Computed values

crystal; symmetry; case; theory; remark; result
Ge3Te4; C2/m; -; PBEsol; -; "DOS within ~0.2 eV of E_F 0.386 states/eV per atom; VRH shear modulus G 18.58 GPa; polycrystalline Young's modulus (Hill) 48.53 GPa; Poisson's ratio (Hill) 0.306; polycrystalline longitudinal elastic wave velocity v_l 3.222 km s⁻¹; polycrystalline transverse sound velocity 1.703 km s⁻¹"
TiCu2Al4; R3m; (11-20) surface plane, film thickness 4.2 Å; r2SCAN+rVV10; -; DOS within ~0.2 eV of E_F 0.629 states/eV per atom
PtAg5; -; (10-10) film, thickness ≈ 13 Å, indexed as {11-20} in the underlying hexagonal cell, Hg substituted for the outermost Ag; PBEsol; -; DOS within ~0.2 eV of E_F 0.297 states/eV per atom
Zr5In; Cmmm; (100) surface plane, film thickness 6.6 Å; HSE12s; -; DOS within ~0.2 eV of E_F 1.042 states/eV per atom
MgNb2Ir3; P4/mmm; -; rVV10; -; DOS within ~0.2 eV of E_F 0.810 states/eV per atom
vanadium digermanide; P6_222; (11-20) surface plane, film thickness 6.3 Å; r²SCAN; -; DOS within ~0.2 eV of E_F 0.570 states/eV per atom
Pu2Ni2Sn; P4/mbm; (100) surface plane, film thickness 10.5 Å; LDA; not the ground state; "DOS within ~0.2 eV of E_F 3.537 states/eV per atom; spin polarisation in the vicinity of the Fermi level 85.86 %; largest local magnetic moment (spin contribution) 4.920 μ_B"
Ti3AlO; Cmcm; (110) surface plane, film thickness 8.7 Å; PBEsol; -; DOS within ~0.2 eV of E_F 0.993 states/eV per atom